According to the study of doping limits (r²SCAN+rVV10, against HSE06's band edges), MgIn2S4 in Fd-3m has an n-type doping limit below the CBM of 0.20 eV and a p-type doping limit relative to the valence band maximum of 1.31 eV.

According to the study of doping limits (r²SCAN, against HSE06's band edges), CdAl4As4Se in R3m has an n-type doping limit below the CBM of 0.45 eV and a p-type doping limit relative to the valence band maximum of 0.50 eV.

According to the study of doping limits (r²SCAN+rVV10, against HSE06's band edges), InSiS<sub>3</sub> in #162 has an n-type doping limit below the CBM of -0.25 eV.

According to the study of doping limits (r²SCAN, against HSE06's band edges), pyrite-type ZnSe<sub>2</sub> in #205 has an n-type doping limit below the CBM of 1.18 eV, a p-type doping limit relative to the valence band maximum of -0.32 eV and a max(n-type doping limit below CBM, p-type doping limit above VBM) of 1.18 eV.